Computed values

amorphous GeSbTe (atomic ratio Ge:Sb:Te = 11:10:79)
functional: r2SCAN+rVV10
remark: a learned potential made the glass
harmonic phonon specific heat at 500 K: 0.204 kJ/(kg K)
harmonic phonon specific heat at 600 K: 0.205 kJ/(kg K)